DFT results

According to vdW-DF2, La4Ga2N [I4/mmm] (remark: doubtful: it relaxed to a cell whose proportions differ from the given one's by over 8%) has a volume of 30.3 Å³ per atom.

According to WC, Ag2ZnPbTe4 [I-42m] (under an applied pressure of 3 GPa) has a density of states within about 0.2 eV of the Fermi level of 0.311 states/eV per atom.

According to HSEsol, CaCu2SiS4 [I-42m] has a theoretical band gap of 2.93 eV.

At the MS-PBEl level, NaBr3 [P-1] (remark: doubtful) shows a mean electron effective mass of 0.50 electron masses.

According to MACE-MPA-0 (machine-learned potential), Y2In2AlN5 [R-3m] has a bulk modulus of 164 GPa.

At the PBEsol level, Sc3Pd2Cu [P4/mmm] (remark: doubtful: the average over energy may be far from the value at the Fermi level itself, and can even change the other way) shows a density of states within about 0.2 eV of the Fermi level of 0.750 states/eV per atom.

According to SOGGA, MgLa2Y [P4mm] has a volume of 30.4 Å³ per atom.

According to PBEsol, Ba2Ca2As2O [I4/mmm] has a theoretical band gap of 0.37 eV.

At the evGW0@r2SCAN level, InAl7N5P3 [Pm] shows a theoretical band gap of 1.55 eV.

According to r2SCAN, YGa4BN6 [P3m1] has a formation energy of -0.58 eV per atom.

According to r2SCAN+D3(BJ)+SOC, Zr2Ti4CuAgN2 [I4/mmm] has a volume of 14.8 Å³ per atom.

At the PET-OMAD-S (machine-learned potential) level, PdCuS2 [Pmna] shows a bulk modulus of 86 GPa.

At the HSE06 level, Ba2IrCu [R3m] (biaxial ε∥ = -0.75%, (0001) plane) (remark: doubtful) shows a mean Fermi velocity of 3.180 10⁵ m/s.

According to r2SCAN, Zn3S2Se [P63mc] has a volume of 20.6 Å³ per atom.

According to r2SCAN+D3(BJ)-ATM, AgZnSO4F [C2/c] (using the NaZnSO4F cell parameters) has a theoretical smallest direct gap of 3.268 eV.

According to HSE06+D3(BJ), BiSbSeTe2 [P2/m] has a volume of 29.6 Å³ per atom.